{"compound": "the transition state of the gas-phase silylation Ti(CH3)2Cp2 + SiH4 → Ti(SiH3)(CH3)2Cp + CpH", "system": "singlet path", "method": "ωB97X-D3(BJ)", "Ti-C distance (breaking bond) [Å]": 2.36, "Ti-C Mayer bond order (breaking bond)": 1.65, "H-Si distance (breaking bond) [Å]": 2.20, "H-Si Mayer bond order (breaking bond)": 0.13, "Ti-Si distance (forming bond) [Å]": 2.56, "Ti-Si Mayer bond order (forming bond)": 0.74}
{"compound": "the gas-phase protolysis Ti(CH3)2Cp2 + HCl → Ti(CH3)2CpCl + CpH", "method": "ωB97X-D3(BJ)", "Ti-C distance (reacting bond in the first reactant) [Å]": 2.36, "Ti-C Mayer bond order (reacting bond in the first reactant)": 1.91, "Hirshfeld charge on the Ti in the first reactant [e]": 0.34, "H-Cl distance (reacting bond in the second reactant) [Å]": 1.28, "H-Cl Mayer bond order (reacting bond in the second reactant)": 0.99}